Simulation summary

According to PBEsol, Sr3In2O6 in I4/mmm (+0.75% biaxial strain in the (001) plane) has an electron band mass of 0.28 m₀.
According to PBEsol, Sr2As2O2Se3 in C2/m, #12 (remark: doubtful) has an electron band mass of 0.29 m₀.
According to r²SCAN, RbBrF2 in R-3m (on the lattice of CsBrF2) has an electron band mass of 1.30 m₀.
As measured, unstrained SnO2 (P42/mnm) has an electron mass of 0.3 m_e (density-of-states). At the GLLB-SC level, rutile SnO2 in P42/mnm (-1.5% biaxial strain in the (100) plane) shows an electron band mass of 0.27 m₀.
According to optB88-vdW, SnC in P63mc (+1.6% uniaxial strain along [11-20]) has an electron band mass of 0.10 m₀.
At the LDA level, wurtzite aluminum phosphide (-1.5% isotropic strain within the (0001) plane) (remark: doubtful) shows an electron band mass of 0.33 m₀.
According to rVV10, CFN in I4mm has an electron band mass of 0.79 m₀.
According to LDA, lithium aluminum selenide in I-42d, #122 (-1.6% [100] uniaxial strain) has an electron band mass of 0.38 m₀.